{"compound": "the gas-phase ion-pair formation e⁻ + SnEtCl3 → SnEtCl2⁺ + Cl⁻ + e⁻", "method": "r2SCAN-D4//ωB97X-D3(BJ)", "remark": "not checked against measurements", "thermochemical threshold energy at 0 K [eV]": 7.82}
{"compound": "the gas-phase ion-pair formation e⁻ + Fe(CO)3(NH3) → Fe(CO)2(NH3)⁻ + CO⁺ + e⁻", "method": "r2SCAN-D4//ωB97X-D3(BJ)", "remark": "not checked against measurements; a ground state's spin is unsure", "thermochemical threshold energy at 0 K [eV]": 15.17}
{"compound": "gas-phase ion-pair formation e⁻ + Ir(NMe2) → Ir⁻ + NMe2⁺ + e⁻", "method": "CCSD(T)//ωB97X-D3(BJ)", "remark": "not checked against measurements; a ground state's spin is unsure; the ion is taken intact, though it has a lower isomer", "thermochemical threshold energy at 0 K [eV]": 10.18}
{"compound": "the gas-phase ion-pair formation e⁻ + Rh(MeCp)(CO) → Rh(MeCp)⁻ + CO⁺ + e⁻", "method": "r2SCAN-D4//ωB97X-D3(BJ)", "remark": "not checked against measurements; a ground state's spin is unsure", "thermochemical threshold energy at 0 K [eV]": 15.49}
{"compound": "gas-phase ion-pair production with cation rearrangement (e⁻ + RhI4 → RhI3⁺ + I⁻ + e⁻)", "method": "B2GP-PLYP-D3(BJ)//ωB97X-D3(BJ)", "remark": "not checked against measurements; a ground state's spin is unsure", "thermochemical threshold energy at 0 K [eV]": 7.67}
{"compound": "gas-phase dissociative ionization e⁻ + Mo(OEt) → Mo⁺ + OEt + 2 e⁻", "method": "ωB97M-V//ωB97X-D3(BJ)", "remark": "not checked against measurements; a structure keeps a stray imaginary mode", "thermochemical threshold energy at 0 K [eV]": 9.90}
{"compound": "gas-phase ion-pair formation e⁻ + Ga(OiPr)2 → Ga(OiPr)⁺ + OiPr⁻ + e⁻", "method": "ωB97M-V//ωB97X-D3(BJ)", "remark": "not checked against measurements", "thermochemical threshold energy at 0 K [eV]": 8.63}
{"compound": "gas-phase DEA reaction WOI + e⁻ → WI⁻ + O", "method": "PBE0-D3(BJ)//ωB97X-D3(BJ)", "remark": "not checked against measurements; a ground state's spin is unsure", "thermochemical threshold energy at 0 K [eV]": 5.80}
{"compound": "the gas-phase dissociative electron attachment e⁻ + SiF3(NHMe) → SiF2(NHMe)⁻ + F", "method": "r2SCAN-D4//ωB97X-D3(BJ)", "remark": "not checked against measurements", "thermochemical threshold energy at 0 K [eV]": 5.34}
{"compound": "gas-phase DEA channel YCl2(NCO) + e⁻ → YCl2 + NCO⁻", "method": "CCSD(T)//ωB97X-D3(BJ)", "remark": "not checked against measurements", "thermochemical threshold energy at 0 K [eV]": 1.78}
{"compound": "electron-impact cracking of AsHF gas to AsH⁺ + F + 2e⁻", "method": "r2SCAN-D4//ωB97X-D3(BJ)", "remark": "not checked against measurements", "thermochemical threshold energy at 0 K [eV]": 14.03}
{"compound": "electron-attachment-induced dissociation of gaseous TiI into I⁻ and a neutral titanium atom", "method": "B2GP-PLYP-D3(BJ)//ωB97X-D3(BJ)", "remark": "not checked against measurements; a ground state's spin is unsure", "thermochemical threshold energy at 0 K [eV]": 0.01}